We ran DFT-LDA on wurtzite GaN with B on 4.17% of the cation sites ((0001) film at -1% biaxial strain, one quasi-random Ga46B2N48 cell) (remark: not checked against measurements) and found that its longitudinal bulk acoustic wave velocity along the c axis, open circuit is 8.39 km/s.